Computed values

H interstitial in 2:1:2 (In:Ga:Zn) amorphous In-Ga-Zn oxide, mean over sites, Fermi level at the conduction band minimum, against ½H2 by DD-PBE0 (remark: a learned potential made the glass; not checked against measurements; some of its traps are shallow in r2SCAN, and may ionise in a larger cell) => formation energy of the defect in the -1 charge state 0.29 eV
zinc-blende SiGe (F-43m), Ir on Si's site, an ordered alloy, in its lowest form at each charge by DD-r2SCAN (remark: not checked against measurements) => lowest eigenvalue of the elastic dipole tensor in charge state 0 (positive for lattice expansion) -2.9 eV, intermediate principal elastic dipole component, charge 0 (sign convention: positive = expansive) -2.4 eV, highest principal component of the elastic dipole tensor, P$_{max}$ (charge state 0, positive for expansion of the host) 5.1 eV
dissociative electron attachment to gas-phase RhCl(OH) producing RhCl⁻ and OH by PBE0-D3(BJ)//ωB97X-D3(BJ) (remark: not checked against measurements) => minimum energy thermochemically required for the reaction at 0 K 1.48 eV
a-GaZnO (Ga:Zn = 1:5), O atom (neighbours Ga at 1.86 Å (which has 3 O), Zn at 1.98 Å (4 O), Zn at 2.14 Å (4 O), Zn at 2.22 Å (4 O); 2.78 Å from the defect) at an O vacancy (charge +1; the missing O was bonded to 1 Ga and 2 Zn; nearest metals Ga at 1.7 Å, Zn at 1.9 Å, Zn at 2.3 Å, Zn at 3.3 Å and Zn at 3.6 Å) by HSE06 on r2SCAN geometries (remark: a learned potential made the glass; the structure isn't a minimum in HSE06; this form is never the stable one in HSE06) => N$_s$↑ − N$_s$↓ in the atom's PAW sphere 0.004 electrons, α minus β p-electron population in the atom's PAW sphere 0.057 electrons
second intermediate along the reaction coordinate for Si–Sn cleavage by HF$_2$⁻ in water (SiGeSn modeled as a SiH$_3$-SnH$_3$ cluster), 3 further explicit waters, etchant at 1 mol/L, associative path; at this point: with the bond broken and a new group on the center by ωB97M-V/SMD//B3LYP-D4 => Si–Sn(leaving group) Wiberg bond index 0.12, IAO charge on the central Si atom 0.92 e, charge of the departing Sn atom in the intrinsic atomic orbital basis 0.06 e, Si–F Wiberg index for the newly created bond 0.44
solid Al2(C5H9O2)2(Et)4 (C5H9O2 has SMILES [O-]CC1CCCO1), molecular crystal, space group P21/c, 4 formula units per primitive cell by rev-vdW-DF2 => calculated density 1.170 g/cm³, lattice parameter (unique axis) 7.825 Å
O vacancy close to the GaN(0001)/Al$_2$O$_3$ interface, 0.8 Å into the amorphous Al2O3 from interface 1, the Ga face, (0001), of GaN against Al2O3, at a site bonded to 2 Al + 1 Ga by TASK (remark: one site in one model; shallow levels aren't counted; a lower structure may be missing) => lowest-energy charge state with the Fermi level at the GaN valence band edge 2 e, equilibrium charge state with E$_F$ at the conduction band edge of GaN 0.00 e
clean Pt(111), O atom (in C9H9O3Ru; bonded to C; O-C 1.17 Å; one of 2 alike) of the adsorbed product of the step Ru(dmbd)(CO)3 → C9H9O3Ru* + H* (Ru(dmbd)(CO)3 dissociates at a C-H bond of one of the diene's methyls; dmbd = 2,3-dimethylbutadiene), coverage 0.94 per nm² by RPBE ΔSCF on r2SCAN+rVV10 geometries (remark: its lab check passed, but had no case like this; the program warned about the relaxation's electronic state; the product may have lower forms) => O 1s binding energy (referenced to the Fermi level, calibrated to one measured line) 531.12 eV
*CH$_3$CH(CH$_3$)OH → *CH$_3$CH(CH$_3$)O + *H on CO*-precovered Rh(111), 9.9 CO* nm⁻², 1.01 nm² cell by rev-vdW-DF2 (remark: this method missed its lab check on clean surfaces' barriers) => activation barrier relative to the adsorbed reactant 1.41 eV, apparent activation barrier, referenced to the gas-phase reactant 0.69 eV, transition-state energy relative to that on the clean surface, both referenced to the gas phase 0.72 eV
gaseous ZrF4(C2H4), name: (ethylene)tetrafluorozirconium by binary-encounter-Bethe (BEB) theory on Hartree-Fock orbitals with an ωB97M-V threshold (remark: not checked against measurements; Hartree-Fock's electronic state may differ from DFT's) => maximum total ionisation cross section by electron impact 11.3 Å², electron energy at which the ionization cross section peaks 106 eV
ionizing electron collision that splits a free SrBr molecule to give Br + Sr⁺ + 2e by PBE0-D3(BJ)//ωB97X-D3(BJ) (remark: not checked against measurements) => minimum energy thermochemically required for the reaction at 0 K 9.39 eV
O vacancy with 2 added F atoms near the amorphous Al$_2$O$_3$/amorphous InGaZn$_4$O$_7$ interface, 0.2 Å into the amorphous InGaZn4O7 from interface 2 by DFT-r2SCAN (remark: one site in one model; a lower structure may be missing; not checked against measurements) => E$_b$ (positive = bound) vs. 2 isolated interstitial F atoms 7.0 Å into a-InGaZn$_4$O$_7$, E$_F$ at the VBM of a-InGaZn$_4$O$_7$ 1.74 eV, binding energy, positive = bound, referenced to 2 separate F interstitial atoms 7.0 Å into the amorphous InGaZn$_4$O$_7$, at E$_F$ = E$_{mid}$(a-InGaZn$_4$O$_7$) 1.74 eV, binding energy (positive if bound) relative to 2 separate atoms of interstitial F 7.0 Å into the amorphous InGaZn$_4$O$_7$, Fermi level at the CBM of amorphous InGaZn$_4$O$_7$ 1.74 eV
TaN (P$\bar{6}$m2), WC-type structure, under a constant hydrostatic tension of 2 GPa, in tension along [2-1-10], other stresses relaxed, stress and strain counted from the hydrostatic state by DFT-r2SCAN => Cauchy stress at 30% tensile strain 61.0 GPa
In_Si in the surface plane of C54-TiSi$_2$(111) (Si termination), axes a < b < c by rev-vdW-DF2 (remark: the clean surface is partly reconstructed) => vertical position of In above the clean surface's outermost atoms 0.68 Å, Δr(In) relative to the lattice site 0.72 Å, shortest d(In–Si) 2.83 Å, shortest d(In–Ti) 2.87 Å, Bader charge on In 0.04 e, maximum host-atom displacement 0.21 Å
amorphous InGaZnO$_4$ generated with a cooling rate of 270 K/ps, In atom (bonded to 5 O and 1 H; to 5 O without the defect; 1.80 Å from the defect) at interstitial H (charge -1; as H on metal; nearest metals Zn at 1.7 Å, In at 1.8 Å, Zn at 2.9 Å, Ga at 3.2 Å and In at 3.4 Å) by DFT-r2SCAN (remark: not checked against measurements; a learned potential made the glass; usually not the lowest form at this charge; includes a lasting rearrangement of the glass; without the cell's charged background, about 0.2 eV higher per unit of positive charge; with the core hole its sign may differ) => initial-state In 1s core-level binding energy shift relative to the In average in the defect-free film 0.35 eV, initial-state In 1s core-level shift (CLS) from the same atom's binding energy in the pristine structure 0.32 eV
GaN, Ga-on-N antisite, charge +3, spin 1/2, about Cs symmetry, nucleus: Ga with 3 N at 1.85 to 1.99 Å and 1 Ga at 2.39 Å, 2.39 Å from the atom with the most spin, mean of 2 alike by PBEsol on HSE06 geometries (remark: this charge is never the stable one) => e²qQ/h for ⁶⁹Ga 70.6 MHz, net spin within the atom's Voronoi cell 0.058 electrons
the gas-phase reaction Si(OMe)3(StBu) → Si(OMe)3 + StBu by ωB97M-V//PBE0-D3(BJ) (remark: not checked against measurements) => bond dissociation enthalpy at 298 K 403.7 kJ mol⁻¹, Δ$_r$G (298 K, 1 bar) 345 kJ mol⁻¹, Δ$_r$G (500 K, 1 bar) 304 kJ mol⁻¹, Δ$_r$G (700 K, 1 bar) 263 kJ mol⁻¹
clean Mo(110), C atom (in CH3N; bonded to 3 H and N) of the adsorbed product of the step NMe2* → NMe* + CH3* (earlier: NMe2 is adsorbed alone), coverage 0.89 per nm² by RPBE ΔSCF on r2SCAN+rVV10 geometries (remark: not checked against measurements; the product may have lower forms) => core-level C 1s binding-energy shift (relative to C bonded to 3 H and N in gaseous HNMe2, after adding the adsorbate-free surface's work function) -1.64 eV
InAs (F$\bar{4}$3m), (111) ISF by DFT-r2SCAN => fault energy per unit area 29.8 mJ/m², unrelaxed fault energy 30.3 mJ/m²
[Ru(HO$_2$)$_2$(H$_2$O)$_4$]⁺(aq) + HO$_2$⁻(aq) ⇌ [Ru(HO$_2$)$_3$(H$_2$O)$_3$](aq) + H$_2$O, ligand, in any protonation state: peroxide by LC-ωPBE-D3(BJ)/SMD//B3LYP-D4 with no outer waters (remark: the same calculation in ωB97M-V/SMD missed its lab check; the method's mean absolute error on like measurements is 8.8 log units) => log stability constant (log₁₀ K) at 25 °C 14.7
CsCl-type RhY, r2SCAN structure by PBEsol + Boltzmann transport with a constant relaxation time (remark: the same calculation in r2SCAN missed its lab check on Hall coefficients for a constant mean free path; the mean Hall coefficient's sign depends on the scattering that is assumed) => low-field Hall coefficient R$_0$ at T = 295 K 0.655 ×10⁻¹⁰ m³/C
amorphous Ga-Zn oxide (Ga:Zn = 1:1), O atom (bonded to 2 Ga and 1 Zn; 3.18 Å from the defect) at an O vacancy (charge +2; the missing O was bonded to 1 Ga and 3 Zn; nearest metals Zn at 2.0 Å, Zn at 2.3 Å, Zn at 2.5 Å, Ga at 3.2 Å and Ga at 3.2 Å) by DFT-r2SCAN (remark: not checked against measurements; a learned potential made the glass; includes a lasting rearrangement of the glass; without the cell's charged background, about 0.2 eV higher per unit of positive charge; with the core hole its sign may differ) => initial-state O 1s core-level binding energy shift relative to the O average in the defect-free film 0.51 eV, initial-state O 1s core-level shift (CLS) from the same atom's binding energy in the pristine structure 0.20 eV
unpassivated, adsorbate-free Si(001) surface, 2×1, reaction GeH3Cl(g) → GeH3* + Cl* (dissociative adsorption; the two halves go to facing atoms of two dimer rows) at whichever two nearby dimer atoms give the lowest path (bare Si and bare Si), 2.36 nm² cell by r2SCAN+rVV10 (remark: a state with two lone dangling bonds may have a lower, spin-polarized form) => zero-point vibrational energy (ZPVE) correction to the reaction energy of the product relative to the separated reactants 0.03 eV
process e⁻ + SiOF(OH) → SiOF + OH⁻ (dissociative attachment, gas phase) by B2GP-PLYP-D3(BJ)//ωB97X-D3(BJ) (remark: not checked against measurements) => minimum energy thermochemically required for the reaction at 0 K 3.54 eV